Calculated properties

NbHfSrBaO6 (space group F-43m, no. 216) | DFT-PBEsol | N(E) within ~0.2 eV of EF 0.208 states/eV per atom
Ge2InSbTe5 (space group P3m1, no. 156), +0.5% uniaxial strain along [11-20] | rev-vdW-DF2 | N(E) within ~0.2 eV of EF 0.333 states/eV per atom | strain energy per atom 0.085 meV atom⁻¹ | longitudinal stress in uniaxial tension (+) or compression (−) 0.199 GPa
ScGe2GaTe5 (space group P3m1, no. 156), +1% biaxial strain in the (0001) plane | rVV10 | N(E) within ~0.2 eV of EF 0.428 states/eV per atom | mean in-plane normal stress in the tension-positive convention 0.535 GPa
ZrTiC2 (space group P4/nmm, no. 129), on the lattice of HfZrC2 | DFT-r2SCAN (remark: doubtful) | N(E) within ~0.2 eV of EF 0.138 states/eV per atom
InPb2 (space group I4/mmm, no. 139) | PBE+D3(BJ) | N(E) within ~0.2 eV of EF 0.535 states/eV per atom | average electron speed at the Fermi level 12.30 10⁵ m/s | elastic stiffness constant C11 37.87 GPa | elastic stiffness constant C12 45.02 GPa | elastic stiffness constant C13 38.78 GPa | elastic stiffness constant C33 61.46 GPa
ZrPtSe4 (space group P-3m1) | WC | N(E) within ~0.2 eV of EF 0.182 states/eV per atom
NaYAsBr (space group P4/mmm) | DFT-PBEsol (remark: doubtful) | N(E) within ~0.2 eV of EF 0.032 states/eV per atom
MoZrN2 (space group P-3m1, no. 164), -2% uniaxial strain along [0001] | DFT-PBEsol | N(E) within ~0.2 eV of EF 0.350 states/eV per atom | strain energy per atom 8.716 meV atom⁻¹ | longitudinal stress in uniaxial tension (+) or compression (−) -12.27 GPa